First-principles data

Calculations on Al(CH3)* + H* → Al* + CH4* on Al/Ru-terminated RuAl(110) with rev-vdW-DF2 (remark: this method puts whole depositions too far uphill) yield a ΔE_rxn (species adsorbed separately) of 0.52 eV. Calculations on the reaction Ru(PhEt)* → Ru(cyclo[C(CH2CH2)CHCHCHCHCH])* + H* on Ru(10-15) precovered with 13.3 O per nm² (1.35 nm² cell, PhEt: ethylbenzene) with optB88-vdW//rev-vdW-DF2 (remark: this method puts whole depositions too far uphill; the layer rearranges into a higher form than its reference, and a lower one may exist; the search may have missed a lower arrangement of the layer) yield a ΔE_rxn (species adsorbed separately) of 1.26 eV. Calculations on the cleavage of CH2C(CH)NH2* into CH2C(CH)NH* and H* on the Al/Cu-terminated (101) surface of θ-phase CuAl2 with rev-vdW-DF2 (remark: not checked against measurements; the surface itself rearranges; a pose that displaces a surface atom is lower) yield a ΔE_rxn (species adsorbed separately) of -0.04 eV. With RPBE//rev-vdW-DF2, we obtain for the reaction H2* + F* → HF* + H* on Al-terminated D023-ZrAl3(110) (remark: not checked against measurements) a ΔE_rxn (species adsorbed separately) of 1.34 eV. With optB88-vdW//rev-vdW-DF2, we obtain for the reaction SiI3OCH(CH2N(CH3)2)(CH3)* → SiI2OCH(CH2N(CH3)2)(CH3)* + I* on Ni/Si-terminated NiSi(010) (axes b < a < c) (remark: not checked against measurements; the surface itself rearranges) a ΔE_rxn (species adsorbed separately) of -1.59 eV. With rev-vdW-DF2//r²SCAN+rVV10, we obtain for the reaction N-Si(SiCl3)Cl2* + NH2 → N-Si(SiCl3)Cl(NH2)* + Cl (ligand's substitution by a radical; following N-H* + Si2Cl6 → N-Si(SiCl3)Cl2* + HCl; the grafted Si is bonded to one NH of the surface; SiCl3 = trichlorosilyl) on β-Si3N4(0001) with 6.0 NH2 and 6.0 NH per nm² (1.50 nm² cell) (remark: not checked against measurements) a ΔE_rxn (separated reactants → separated products) of 0.00 eV. With r²SCAN+rVV10, we obtain for the reaction O-AlMe(OiPr)* + H2O → O-AlMe(OH)* + iPrOH (co-reactant's ligand exchange; following O-H* + AlMe2(OiPr) → O-AlMe(OiPr)* + CH4; the grafted Al is bonded to one O and one OH of the surface) on α-cristobalite SiO2(101) surface with 4.9 single silanol groups/nm² (in-plane supercell area of 1.63 nm²) (remark: not checked against measurements) a ΔE_rxn (separated reactants → separated products) of 0.52 eV, a reaction energy from separated reactants to separated products at the most favorable site found of 0.15 eV, a reaction energy ΔE from non-interacting reactants to adsorbed products, desorption not included of -0.83 eV and an energy change on desorption of the product molecule (adsorbed → gas) of 1.36 eV. Calculations on the IrO(CH2CHCH2)* fragmentation step giving IrO* + CH2CHCH2* on an Ir(100) slab with rev-vdW-DF2 (remark: this method puts whole depositions too far uphill) yield a ΔE_rxn (species adsorbed separately) of -1.02 eV. Calculations on the etch step (*Ge)2(*GeF)SiF + F2(g) → (*Ge)(*GeF)SiF2 + *GeF (F2 breaking the Si-Ge back bond; Ge in place of three of the site's Si neighbours) on F-terminated Si(100)-(2×1) (one F per dimer atom) (simulation cell of 1.18 nm²) with RPBE//r²SCAN+rVV10 (remark: not checked against measurements) yield a reaction energy from separated reactants to product of -5.56 eV. With rev-vdW-DF2, we obtain for the reaction cyclo[C(CH2CH3)(SiCl2)CHCHCHCH]* → cyclo[C(CH2CH3)(SiCl)CHCHCHCH]* + Cl* on Co/Si-terminated CoSi2(110) (remark: not checked against measurements) a ΔE_rxn (species adsorbed separately) of -0.02 eV. With optB88-vdW//rev-vdW-DF2, we obtain for the reaction AlH(dmap)* → Al(dmap)* + H* on Al/Cu-terminated η2-CuAl(001) (axes b < c < a) (dmap: 1-dimethylamino-2-propoxide) (remark: this method puts whole depositions too far uphill) a ΔE_rxn (species adsorbed separately) of 0.26 eV. Calculations on the reaction Hf-O + H2S → Hf-SH + H-O of one molecule with one Hf-O bond in amorphous HfO2 (at one 2.48 Å bond picked as typical, with the attacked Hf bonded to 7 O, and the leaving O to 3 Hf at angles of 96° and 138° to the bond) with r²SCAN+rVV10 (remark: this method missed its lab check on reaction energies; a learned potential made the glass; other bonds change too; the search is unsure in glasses with a metal; the molecule falls apart with no barrier; the attacked bond doesn't fully break; includes a lasting rearrangement of the glass) yield an E(product) − E(empty glass) − E(free molecule) of 2.14 eV.